Computed values

When Pb2SiS4 in P21/m is calculated with hybrid DFT (HSE06), the ΔEf is -0.68 eV atom⁻¹.
We ran hybrid DFT (HSE06) on In3Al2AsSb4 in R3m, no. 160 (at 1 GPa) and found that its mean atomic volume is 30.8 Å³ per atom.
We ran DFT (PBEsol) on Ba2IrCu in R3m, no. 160 (at 1 GPa) (remark: without LO-TO splitting) and found that its highest optical phonon frequency at Γ is 204 cm⁻¹.
When Cd9Li in P4/mmm is calculated with DFT (r2SCAN), the calculated density is 8.077 g/cc, the avg. NN distance rNN is 3.041 Å, the unit cell dimension a is 3.162 Å and the mean bond length between the Cd site and its 12 nearest neighbours is 3.111 Å.
When Mg4SeTe3 in R3m, no. 160 (-2.4% biaxial strain in the (0001) plane) is calculated with DFT (r2SCAN), the minimum optical phonon frequency ω_min at the Γ point (imaginary modes negative) is 30.38 cm⁻¹, the mean clamped-ion dielectric constant is 4.859, the n∞ (orientational average) is 2.204 and the optical birefringence (extraordinary minus ordinary) is 0.008.
When Mg2HgZn3O6 in P3m1, no. 156 is calculated with hybrid DFT (HSE06), the mean atomic volume is 12.7 Å³ per atom.
When V3Ge in P4/mmm, no. 123 is calculated with optPBE-vdW, the ΔEf is -0.22 eV atom⁻¹. Measurements on V3Ge (cubic, Pm-3n) find a formation enthalpy of -141.2 kJ/mol (298 K).
We ran M08-HX on In4GaAl3As8 in P-4m2, no. 115 and found that its calculated band gap is 3.70 eV.